compound, symmetry, case, functional, remark, result, experiment
Sc3Pd2Cu, P4/mmm, "(110) surface, 4.6 Å film", r²SCAN, -, electron work function 3.39 eV, -
Ba2CaS3, Immm, "(100) surface, 8.6 Å film", GGA-PBEsol, -, E_vac − E_CBM 1.86 eV, -
TiSnS4, P21/c, "(010) surface, 9.2 Å film", GGA-PBEsol, -, E_vac − E_CBM 4.99 eV, -
palladium (Pd), Fm-3m, "(311) surface, film thickness 3.5 Å", HSE, -, electron work function 4.87 eV, "Pd (Fm-3m): work function 5 eV (polycrystal, outgassed and annealed at high temperature in high vacuum)"
ScCu5, P6/mmm, "Pd_Cu center (6-fold site), 6.67% Pd substitution", r²SCAN, -, unit-cell edge length a 4.839 Å; c 4.108 Å; average bond length at the dopant site (6 nearest neighbors) 2.539 Å; volume change per atom 1.555 %, -
PdNi2Sn4(10-11) slab, R-3m, film thickness 10.6 Å, GGA-PBEsol, -, surface energy γ 1.03 J/m², -
InBi, P4/nmm, "Hf substituting for In, 1 in 16", r2SCAN+rVV10, doubtful, ΔE_sub 0.48 eV, -
Y2IrSi, C2, "Pt_Ir center, 1 out of 7", r²SCAN, -, DOS near EF (about ±0.4 eV) 0.686 states/eV per atom, -